Simulation summary

HfO2 in the polar orthorhombic Pca2_1 phase, clamped to the polar phase's (101) plane at -2% biaxial strain, in its own lowest orientation by r2SCAN+rVV10 → mean q_B(Hf) 2.73 e, mean q_B(O) -1.36 e
Hf0.5Zr0.5O2 in the polar orthorhombic Pca2_1 phase, (101) film at -2% biaxial strain, one quasi-random Hf16Zr16O64 cell by r2SCAN+rVV10 → mean q_B(Hf) 2.72 e, mean q_B(Zr) 2.69 e, mean q_B(O) -1.35 e